Calculated properties

r2SCAN meta-GGA run on Ba2GeO4 [Pnma] finished: E_form = -2.7 eV/atom
r2SCAN0 run on Mg8Sc15SbO32 [R-3m, rhombohedral] finished: E_form = -3.5 eV/atom
HSE06 hybrid DFT run on Zr3Te2S4 [P3m1, trigonal] finished: E_form = -1.5 eV/atom
r2SCAN meta-GGA run on CaPd6As [Fm-3m, cubic] finished: E_form = -0.3 eV/atom
r2SCAN+rVV10 run on spinel zinc rhodium oxide finished: E_form = -1.2 eV/atom
r2SCAN meta-GGA run on HfZr3O [R-3, rhombohedral] finished: E_form = -1.2 eV/atom
r2SCAN+D4 run on Hg(NO3)I (mercury(II) iodide nitrate) [Pnma, orthorhombic] finished: E_form = -0.4 eV/atom
r2SCAN+rVV10 run on SrInI3 [Cmcm, orthorhombic] finished: E_form = -1.4 eV/atom
r2SCAN+rVV10 run on PaHfTc2 [Fm-3m, cubic] finished: E_form = -0.4 eV/atom
r2SCAN+rVV10 run on InGaSeS [P-3m1, trigonal] finished: E_form = -0.7 eV/atom
r2SCAN+D4 run on AuGeTe [Pmn2_1, orthorhombic] finished: E_form = 0.0 eV/atom
r2SCAN meta-GGA run on ordered In1.5Ga0.5O3 [Ia-3, cubic], without spin polarization finished: E_form = -1.9 eV/atom
r2SCAN meta-GGA run on Zr13Ni26Si26C [I4/m, tetragonal], without spin polarization finished: E_form = -0.8 eV/atom
HSE06 hybrid DFT run on KNaNdTaO5 [P4/nmm, tetragonal] finished: E_form = -2.8 eV/atom
r2SCAN meta-GGA run on Zr36C [P-3m1], no spin finished: E_form = 0.0 eV/atom
r2SCAN meta-GGA run on CaYCuSe3 [Cmcm, orthorhombic] finished: E_form = -1.7 eV/atom
r2SCAN meta-GGA run on orthorhombic MnCoGe finished: E_form = -0.2 eV/atom
r2SCANh run on Ga24HfSi5O48 [P2/m, monoclinic] finished: E_form = -2.3 eV/atom
HSEsol run on Ba16HfTi7Se32 [Cm, monoclinic] finished: E_form = -1.9 eV/atom
r2SCAN meta-GGA run on cubic zirconia [Fm-3m, cubic], without spin polarization finished: E_form = -3.7 eV/atom [experiment: ZrO2 (phase not stated): formation enthalpy -1101 kJ/mol (298 K)]
r2SCAN meta-GGA run on Pr2Cu5Al5 [Pmmm, orthorhombic] finished: E_form = -0.4 eV/atom
r2SCAN+rVV10 run on wolframite-type scandium tantalate finished: E_form = -3.5 eV/atom
r2SCAN+U run on Li4Ni3Ti3O7(TeO6)(TeO3) [Cm, monoclinic] finished: E_form = -2.1 eV/atom
r2SCAN+rVV10 run on Th4Ge3N2 [C2/m, monoclinic] finished: E_form = -1.3 eV/atom
r2SCAN meta-GGA run on SrMg5Cu2 [Immm, orthorhombic] finished: E_form = -0.1 eV/atom
HSE06 hybrid DFT run on AgZn2InS4 [I-4, tetragonal] finished: E_form = -0.8 eV/atom
r2SCAN meta-GGA run on Sr6Pt [Pnma, orthorhombic] finished: E_form = -0.4 eV/atom
r2SCAN meta-GGA run on MnCuGa [P63/mmc] finished: E_form = -0.2 eV/atom
r2SCAN meta-GGA run on Pr3Cu4Sn4 [Immm] finished: E_form = -0.6 eV/atom
r2SCAN meta-GGA run on Y2FeAl4Ge2 [I4/mmm, tetragonal] finished: E_form = -0.6 eV/atom
r2SCAN+rVV10 run on rhombohedral molybdenum diboride finished: E_form = -0.5 eV/atom [experiment: MoB2 (hexagonal, P6/mmm): formation enthalpy -96.3 kJ/mol (298 K)]
r2SCAN+rVV10 run on Sc5As2S [Pnma, orthorhombic] finished: E_form = -1.4 eV/atom